Computed values

## LaRbF4 [R-3m], +1.6% biaxial strain in the (0001) plane
DFT-LDA results
unit cell dimension a: 4.218 Å
lattice parameter c: 21.00 Å
ρ: 4.624 g/cm^3
⟨dNN⟩: 2.407 Å
distance from rubidium to the closest atom in its first coordination shell: 2.739 Å
first-shell Rb bond distance (max.): 3.022 Å

## In9MgLa2 [P-3m1], -3% biaxial strain in the (0001) plane
r2SCAN meta-GGA results
unit cell dimension a: 6.438 Å
lattice parameter c: 8.434 Å
ρ: 7.324 g/cm^3
⟨dNN⟩: 3.197 Å
distance from lanthanum to the closest atom in its first coordination shell: 3.226 Å
first-shell La bond distance (max.): 3.444 Å

## tetragonal perovskite RuSrO3 [I4/mcm]
DFT-LDA results
unit cell dimension a: 5.454 Å
lattice parameter c: 7.779 Å
ρ: 6.795 g/cm^3
⟨dNN⟩: 2.062 Å
distance from oxygen to the closest atom in its first coordination shell: 1.945 Å
first-shell O bond distance (max.): 1.964 Å
experiment: RuSrO3 (orthorhombic, Pnma): density 6.484 g/cm³

## Sn2Si3C4Ge [R3m], at 3 GPa
rev-vdW-DF2 results
unit cell dimension a: 3.163 Å
lattice parameter c: 49.76 Å
ρ: 5.112 g/cm^3
⟨dNN⟩: 2.011 Å
distance from tin to the closest atom in its first coordination shell: 2.068 Å
first-shell Sn bond distance (max.): 2.262 Å

## HgCd5Te6 [C2/m]
r2SCAN meta-GGA results
unit cell dimension a: 22.42 Å
lattice constant b: 4.308 Å
lattice parameter c: 7.729 Å
ρ: 7.162 g/cm^3
⟨dNN⟩: 2.860 Å
lattice angle β of the conventional cell: 108.3 °

## ordered Sr0.5Ca0.5RuO3 [P4/mmm], at 12 GPa
DFT (PBEsol) results
unit cell dimension a: 3.819 Å
lattice parameter c: 7.633 Å
ρ: 6.351 g/cm^3
⟨dNN⟩: 2.061 Å
distance from oxygen to the closest atom in its first coordination shell: 1.895 Å
first-shell O bond distance (max.): 1.921 Å

## NiMnP [P-62m], +0.8% biaxial strain in the (11-20) plane
DFT (PBEsol) results
unit cell dimension a: 5.806 Å
lattice parameter c: 3.431 Å
ρ: 7.248 g/cm^3
⟨dNN⟩: 2.231 Å
distance from manganese to the closest atom in its first coordination shell: 2.298 Å
first-shell Mn bond distance (max.): 2.664 Å

## HfTiGeSi3 [C2], +0.5% uniaxial strain along [100]
DFT (PBEsol) results
unit cell dimension a: 4.962 Å
lattice constant b: 8.439 Å
lattice parameter c: 5.023 Å
ρ: 6.954 g/cm^3
⟨dNN⟩: 2.597 Å
distance from germanium to the closest atom in its first coordination shell: 2.591 Å